r²SCAN gives the (100) facet of Hf-Ni-Ga compound Hf2Ni2Ga [P4/mbm] (d_slab = 10.3 Å) a mean distance to the nearest neighbour of 2.539 Å, a distance between the film's outermost nuclei of 8.893 Å and a shortest distance between two atoms of 2.447 Å.

HSE06+D3 predicts that a 2D sheet of hafnium tin sulfide HfSnS4 [Pmc2_1] (2L) has a mean distance to the nearest neighbour of 2.534 Å, a height between the outermost atoms of 9.048 Å and a mean spacing of the layers of 6.150 Å.

PBEsol predicts that a (101) film of Ti3RuZn2 (about 9 Å thick ({310} on the underlying cubic axes), with Zr for the outermost Ti) has a mean distance to the nearest neighbour of 2.625 Å, a height between the outermost atoms of 8.055 Å and a distance from a replaced site to the nearest atom of the rest of the film of 2.588 Å.

HSE06 gives the (100) facet of potassium thallium sulfide KTlS [P2_1/m] (d_slab = 5.6 Å) a mean distance to the nearest neighbour of 2.956 Å, a distance between the film's outermost nuclei of 3.168 Å and a shortest distance between two atoms of 2.883 Å.

r²SCAN gives an InGaNAs(11-20) slab [P3m1] (d_slab = 3.8 Å) a mean distance to the nearest neighbour of 2.031 Å, a distance between the film's outermost nuclei of 2.938 Å and a shortest distance between two atoms of 1.833 Å.

r²SCAN gives the (001) surface of LaZnAl [C2/m] (10.9 Å film) a mean distance to the nearest neighbour of 2.804 Å, a distance between the film's outermost nuclei of 8.724 Å and a shortest distance between two atoms of 2.617 Å.

r²SCAN predicts that the (11-20) surface of RbCrSe2 [R3m] (3.8 Å film) has a mean distance to the nearest neighbour of 2.694 Å, a distance between the film's outermost nuclei of 2.902 Å and a shortest distance between two atoms of 2.427 Å.

r²SCAN predicts that the (10-11) facet of Co-Cu-Sn compound Co2CuSn4 [R-3m] (d_slab = 10.5 Å) has a mean distance to the nearest neighbour of 2.559 Å, a distance between the film's outermost nuclei of 9.061 Å and a shortest distance between two atoms of 2.512 Å.

PBEsol predicts that the (0001) facet of neptunium chloride NpCl3 [P6_3/m] (d_slab = 10.5 Å) has a mean distance to the nearest neighbour of 2.750 Å, a distance between the film's outermost nuclei of 8.758 Å and a shortest distance between two atoms of 2.674 Å.

PBEsol gives the (100) surface of Fe3PdNi6 [P21/m] (12.6 Å film) a mean distance to the nearest neighbour of 2.423 Å, a distance between the film's outermost nuclei of 11.47 Å and a shortest distance between two atoms of 2.344 Å.

r²SCAN predicts that the (100) facet of V-Mo compound VMo4 [C2/m] (d_slab = 18.9 Å) has a mean distance to the nearest neighbour of 2.596 Å, a distance between the film's outermost nuclei of 17.34 Å and a shortest distance between two atoms of 2.425 Å.

r²SCAN predicts that a L12 TaIr3(311) slab (d_slab = 3.5 Å) has a mean distance to the nearest neighbour of 2.559 Å, a distance between the film's outermost nuclei of 2.168 Å and a shortest distance between two atoms of 2.496 Å.

HSE06 predicts that the (110) facet of silver manganese chromium sulfide Ag2MnCr2S6 [C2/m] (d_slab = 10.1 Å) has a mean distance to the nearest neighbour of 2.350 Å, a distance between the film's outermost nuclei of 8.590 Å and a shortest distance between two atoms of 2.282 Å.

r²SCAN gives the (110) facet of Zr-Ti-Ag compound Zr3Ti2Ag [P4/mmm] (d_slab = 8.7 Å) a mean distance to the nearest neighbour of 2.882 Å, a distance between the film's outermost nuclei of 6.592 Å and a shortest distance between two atoms of 2.817 Å.

r²SCAN gives the (001) surface of CaLa4N4 [I4/m] (7.9 Å film) a mean distance to the nearest neighbour of 2.428 Å, a distance between the film's outermost nuclei of 5.311 Å and a shortest distance between two atoms of 2.352 Å.

HSE06 predicts that a CdGaNO(100) slab [Pca2_1] (d_slab = 11.6 Å) has a mean distance to the nearest neighbour of 1.945 Å, a distance between the film's outermost nuclei of 9.936 Å and a shortest distance between two atoms of 1.802 Å.

r²SCAN gives the (101) facet of La-Pt-Zn compound La5PtZn4 [P4/mmm] (d_slab = 14.5 Å) a mean distance to the nearest neighbour of 2.996 Å, a distance between the film's outermost nuclei of 13.81 Å and a shortest distance between two atoms of 2.686 Å.

PBEsol gives a (001)-oriented film of Zr-Ti-Nb compound ZrTi3Nb3 (about 15 Å thick, orientation given in the ordered crystal's axes, with hafnium in place of the outermost zirconium) a mean distance to the nearest neighbour of 2.718 Å, a height between the outermost atoms of 13.67 Å and a distance from a replaced site to the nearest atom of the rest of the film of 2.785 Å.

r²SCAN gives the (010) facet of barium lanthanum antimonide BaLa5Sb6 [C2/m] (d_slab = 6.9 Å) a mean distance to the nearest neighbour of 3.249 Å, a distance between the film's outermost nuclei of 4.932 Å and a shortest distance between two atoms of 3.193 Å.

r²SCAN gives the (11-20) facet of Au-Cu-In-Sn compound AuCu2InSn4 [P-3m1] (d_slab = 10.8 Å) a mean distance to the nearest neighbour of 2.665 Å, a distance between the film's outermost nuclei of 9.097 Å and a shortest distance between two atoms of 2.605 Å.

r²SCAN predicts that the (11-20) surface of Ta2V2CN3 [P3m1] (6.2 Å film) has a mean distance to the nearest neighbour of 1.917 Å, a distance between the film's outermost nuclei of 4.833 Å and a shortest distance between two atoms of 1.745 Å.

HSE06 predicts that the (100) facet of beryllium mercury zinc sulfide BeHgZnS3 [Imm2] (d_slab = 3.7 Å) has a mean distance to the nearest neighbour of 2.166 Å, a distance between the film's outermost nuclei of 3.855 Å and a shortest distance between two atoms of 1.992 Å.

r²SCAN gives the (110) facet of Ca-La-Cu-Ga compound CaLaCuGa [F-43m] (d_slab = 12.8 Å) a mean distance to the nearest neighbour of 3.014 Å, a distance between the film's outermost nuclei of 10.59 Å and a shortest distance between two atoms of 2.876 Å.

PBEsol predicts that a (001)-oriented film of titanium palladium phosphide TiPdP (about 11 Å thick, orientation given in the ordered crystal's axes, with hafnium in place of the outermost titanium) has a mean distance to the nearest neighbour of 2.456 Å, a height between the outermost atoms of 9.746 Å and a distance from a replaced site to the nearest atom of the rest of the film of 2.588 Å.